DFT results

## β-Si3N4(0001) with 6.0 surface NH2 and 6.0 surface NH species per square nanometre, reaction N-H* + Hf(OMe)4 → N-Hf(OMe)3* + MeOH (first ligand exchange), 1.50 nm² cell
HSE06-D3(BJ)//r2SCAN+rVV10 results
remark: r2SCAN+rVV10 missed its lab check on barriers
activation energy from the adsorbed state: 0.80 eV
relative energy of the transition state (zero = separated reactants): -0.45 eV
barrier for the back reaction of the adsorbed products: 0.34 eV
ΔE‡_overall, largest rise from any state to a subsequent one, desorption step included: 1.20 eV

## Rh [Fm-3m], free-standing 0.66 nm thick (111) film, 3 atomic layers, with 8 O atoms/nm² adsorbed in an ordered layer on the top face, 300 K, current along [10-1]
r²SCAN results
remark: not checked against measurements; magnetic here, unlike the bulk, perhaps spuriously; functionals differ widely on its moments
conductance per unit width in the ballistic limit (Fermi energy shifted by -0.2 eV): 12.9 G₀/nm
conductance per unit width in the ballistic limit (Fermi energy shifted by -0.1 eV): 12.6 G₀/nm
conductance per unit width in the ballistic limit (Fermi energy shifted by +0.1 eV): 11.2 G₀/nm
conductance per unit width in the ballistic limit (Fermi energy shifted by +0.2 eV): 10.9 G₀/nm

## gaseous PtCl2(CO)2, 10 Pa in 100 Pa of N2
unimolecular rate theory on CCSD(T)//PBE0-D3(BJ) results
remark: the same calculation in ωB97M-V missed its lab check on main-group rates
log10 of the upper-bound overall first-order rate of one-step unimolecular decomposition in s⁻¹ at 100 °C: -6.3
log10 of the upper-bound overall first-order rate of one-step unimolecular decomposition in s⁻¹ at 200 °C: -2.1
log10 of the upper-bound overall first-order rate of one-step unimolecular decomposition in s⁻¹ at 300 °C: 0.5
log10 of the upper-bound overall first-order rate of one-step unimolecular decomposition in s⁻¹ at 400 °C: 2.2
temperature for an upper-limit total one-step unimolecular decomposition rate of 0.01 s⁻¹: 205 °C

## amorphous SiO2 with 4.1 OH per nm², reaction O-H* + RuCp2 → O-Ru(C5H5)* + CpH (RuCp2 = bis(cyclopentadienyl)ruthenium) at a full inhibitor layer of trimethoxy(propyl)silane (bound by Si(nPr)(OMe)3 + H* → SiC5H13O2* + CH4O; 2.8 per nm²), less one molecule per cell,, 1.45 nm² cell
r2SCAN+rVV10 results
remark: one patch of a glass that a learned potential made; the slab has a lower form
transition-state Bader charge of the reacting Ru atom: 0.74 e
transition-state Bader charge of the reacting C atom: -0.18 e

## anatase TiO2, Mg_Ti center, charge 0, atom: Ti with 6 O at 1.78 to 2.03 Å, 3.2 Å from the defect
r2SCAN ΔSCF results
remark: such values missed their lab check, which had only other elements; metastable, as the same atoms form a lower defect
change in titanium 2p binding energy from its perfect-crystal value: -0.27 eV
Ti 2p BE shift due to initial-state effects, relative to the perfect lattice: -0.46 eV
core-hole screening component of the titanium 2p XPS chemical shift vs. the defect-free crystal: 0.19 eV

## gas-phase reaction MnCp2 + HF → MnCpF + CpH
ωB97M-V//PBE0-D3(BJ) results
remark: not checked against measurements; a ground state's spin is unsure
ΔH(298 K) of reaction: -12.9 kJ mol⁻¹
ΔrG (298 K, 1 bar): -14 kJ mol⁻¹
ΔrG (500 K, 1 bar): -17 kJ mol⁻¹
ΔrG (700 K, 1 bar): -19 kJ mol⁻¹

## GeAsSe [Pnna], Br on Se's site
HSE06 results
remark: a further charge may be stable; this method missed its lab check
highest stable charge q: 1 e
lowest stable charge state: -1 e

## gas-phase reaction SnCl(OiPr)3 → Sn(OiPr)3 + Cl
PBE0-D3(BJ) results
interatomic distance from tin to the chlorine atom of the leaving ligand in the reactant: 2.326 Å
total Wiberg-Mayer bond order to the dissociating ligand: 0.78
relaxed force constant of the bond that breaks: 212 N/m
q_Bader(LG), reactant (LG = leaving group): -0.59 e
electronic dissociation energy to unrelaxed fragments: 387 kJ mol⁻¹

## AlMe3 adsorbed on 4H-SiC(0001), with one OH on each top Si atom, coverage 1.02 per nm², intact
RPA+rSE@PBEsol//r2SCAN+rVV10 results
remark: not checked against measurements; an idealized termination; counts from the monomer, though the vapour can be largely dimers
adsorption energy E_ads (negative = exothermic): -0.73 eV

## Sc-doped polar orthorhombic (Pca2_1) ZrO2 with Sc on 6.25% of cation sites, compensating vacancies on 1.56% and uncompensated vacancies on 1.56% of the O sites, stress-free, one quasi-random Zr30Sc2O62 cell, lowest unconstrained path found for polarization reversal in 32 formula units
r²SCAN results
remark: not checked against measurements; a path that begins at a vacancy wasn't tried
polarization switching barrier: 34.8 meV per formula unit

## B-containing Σ7 (0001) CSL twist boundary in hcp Ru, 0.75 solute atoms per nm²
r²SCAN results
remark: this method missed its lab check
most negative segregation energy among the sites, from the most stable site in bulk Ru (negative = attractive): -1.34 eV

## single V adatom on a free-standing pristine InSe monolayer
r2SCAN+rVV10 results
remark: this method missed its lab check
−ΔE_ads at the most stable site, relative to the free atom: 2.83 eV
adsorption energy at the most stable site relative to bulk V, negative if more stable than the bulk: 2.09 eV